First-principles data

At the LDA on PBEsol geometries level, randomly located carbon vacancy defects (V_C) in titanium carbide (No. 225) (defect-to-lattice-site ratio 5.8:100, corresponding to 12% of the carbon positions) shows a density of states at the Fermi level of 0.25 states/(eV atom).
According to LDA on PBEsol geometries, C randomly substituted for Si in nickel monosilicide (No. 62) (defect-to-lattice-site ratio 12.0:100, corresponding to 24% of the silicon positions) (remark: many defects may have changed form on relaxing; not fully relaxed) has a density of states at the Fermi level of 0.33 states/(eV atom).
According to PBEsol on rescaled r2SCAN geometries, an unsupported 0.8-nm-thick nanosheet with (0001) faces, made of molybdenum phosphide (No. 187) (5 atomic planes thick, molybdenum outermost on each side) (remark: functionals differ widely on its moments) has a density of states at the Fermi level of 1.24 states/(eV atom).
According to RPBE on rescaled r2SCAN geometries, an unsupported 0.75-nm-thick nanosheet with (110) faces, made of cobalt disilicide (No. 225) (thickness: 4 atomic layers, adsorbate: N (ordered, top side only), coverage: 5 atoms/nm²) has a DOS(E$_{F}$) normalised by the number of atoms in the conductor of 0.563 states/(eV atom).
At the RPBE on rescaled r2SCAN geometries level, an unsupported 1.42-nm-thick nanosheet with (110) faces, made of nickel monoaluminide (No. 221) (thickness of 7 atomic planes) shows a density of states at the Fermi level of 0.520 states/(eV atom).
According to RPBE on rescaled r2SCAN geometries, an unsupported 0.66-nm-thick nanosheet with (100) faces, made of cobalt monosilicide (No. 198) (12 atomic planes, top and bottom Co/Si-terminated and truncated 1.32 Å above the next Co/Si plane) (remark: functionals differ widely on its moments) has a density of states at the Fermi level of 0.690 states/(eV atom).
According to LDA on PBEsol geometries, randomly located iridium vacancy defects (V_Ir) in iridium monosilicide (No. 62) (defect-to-lattice-site ratio 12.0:100, corresponding to 24% of the iridium positions) (remark: a cell changed shape, which a film might not allow) has a density of states at the Fermi level of 0.27 states/(eV atom).
According to GGA-PBEsol, antisite disorder in YAl (Cmcm) (long-range order parameter 0.00, where 1 is ordered and 0 random) (remark: even the perfect host changes shape in PBEsol, so it may not keep this structure; the lattice partly rebuilt itself on relaxing; a cell changed shape, which a film might not allow) has a density of states at the Fermi level of 0.85 states/(eV atom) and an E − E$_{perfect}$ per atom of 0.128 eV/atom.
According to RPBE on rescaled r2SCAN geometries, an unsupported 1.22-nm-thick nanosheet with (100) faces, made of PtAl (No. 198) (10 atomic planes, top and bottom Al/Pt-terminated and truncated 0.92 Å above the next Al/Pt plane) has a density of states at the Fermi level of 0.228 states/(eV atom).
According to GGA-PBEsol, a-Al$_{3}$Ni (quenched from the melt) (remark: not fully relaxed; a learned potential made the glass) has a density of states at the Fermi level of 0.35 states/(eV atom) and an energy above the Pnma crystal of 0.137 eV/atom.
At the PBEsol on rescaled r2SCAN geometries level, an unsupported 0.87-nm-thick nanosheet with (111) faces, made of titanium disilicide (No. 70) (cell axes a, b, c in order of increasing length, atomic layers: 14, termination: Si on both faces, unrelaxed outermost Si–Si interlayer spacing: 0.28 Å) (remark: partly reconstructed from the ideal cut) shows a density of states at the Fermi level of 0.537 states/(eV atom).
According to r²SCAN, an unsupported 0.47-nm-thick nanosheet with (110) faces, made of tantalum (No. 229) (thickness of 2 atomic planes) has a density of states at the Fermi level of 1.62 states/(eV atom).